When Cl_O (site 1 of 2) in Cu3In2O6Sc [C2/m] (1 in 18) is calculated with DFT-PBEsol, the unit-cell parameter a is 5.736 Å, the lattice constant b is 9.965 Å, the lattice parameter c is 6.099 Å, the mean nearest-neighbor distance dNN of the dopant site is 2.181 Å and the change in average atomic volume is 2.917 %.